transition-state theory on r2SCAN+rVV10 gives MoCl5 adsorbed on a full inhibitor layer of acetic acid (bound by AcOH + OH* → C2H3O2* + H2O; 3.9 per nm²), less one molecule per cell, on amorphous Ta₂O₅ surface bearing 4.7 OH groups per nm² (1.27 nm² cell) (remark: not checked against measurements; one patch of a glass that a learned potential made; the slab has a lower form; with estimated vibrations) an Arrhenius E_des for intact molecular desorption at 400 °C of 1.73 eV, a log10(ν_des / s⁻¹) for desorption of the intact molecule at 400 °C of 17.3, a decadic logarithm of the molecular desorption rate constant in s⁻¹ at 250 °C of 0.6, a decadic logarithm of the molecular desorption rate constant in s⁻¹ at 400 °C of 4.3 and a decadic logarithm of the molecular desorption rate constant in s⁻¹ at 550 °C of 6.7.
PBEsol gives perovskite CaTiO3 ((110) film at +2% biaxial strain, space group Pna21, pseudocubic axes a ≤ b) (remark: not checked against measurements) an a of 3.806 Å, a length of lattice vector b of 3.806 Å, a unit-cell edge length c of 3.880 Å, a Vf.u. of 56.16 Å³, a mean angle subtended at a shared anion by adjacent octahedral cations of 153.6 ° and a largest departure of a unit-cell angle from 90° of 2.2 °.
rev-vdW-DF2 predicts that an adlayer of atomic Si on Si-terminated Mo5Si3(110) (1.01 nm² cell) (remark: not checked against measurements; at best metastable in rev-vdW-DF2; lies above a mixture of thinner and denser layers in rev-vdW-DF2) has an average formation energy per adsorbate with respect to SiH₄ and H₂ gases, 15.9 adsorbates/nm² of -0.11 eV.
RPBE gives Pd on Si's site paired with one Si vacancy in PdSi (Pnma) (remark: the same calculation in r2SCAN missed its lab check on diffusion in compounds) an Em along b of 0.54 eV, an activation energy Q for diffusion ∥ b, defect formation energy plus migration barrier, stoichiometric compound at 300 °C of 3.04 eV and a migration barrier along the b axis relative to the lowest metastable state on the path of 0.32 eV.